Computed values

Formula, Case, Theory, Calculated electronic gap between occupied and empty levels [eV]
t-Te, "substitutional Bi impurity (BiTe), 1 in 27", DFT-PBE, 0.000